bare monoclinic-phase HfO2 (001) substrate, Hf atom (bonded to 3 N and 5 C, and to 2 O of the surface) of intact adsorbed HfCp(NMe2)3, adsorbate coverage of 0.95 per nm² by HSE06 ΔSCF on r²SCAN+rVV10 geometries (remark: not checked against measurements; the surface is metastable, as it has a lower form; partly dissociated, with a bond stretched by over 18%; a bond of the surface opens; less sure for a transition metal in a compound) -> Hf 4f7/2 CLS (reference: Hf coordinated to 3 N and 5 C in a free CpHf(NMe2)3 molecule) 0.91 eV